First-principles data

Task: estimate the HISS result for a Si dangling bond (backed by three Si, a model of the Pb1 centre) with added S near the interface of SiO2 layer on Si(001) (z = 0.7 Å into Si, with z = 0 at interface 2) (remark: one site in one model; a lower structure may be missing; the passivant also bonds to other atoms; the same calculation in HSE06 missed its lab check).
Answer: defect level (+1/0) above E_V of silicon 0.25 eV and defect level (0/-1) above E_V of silicon 0.78 eV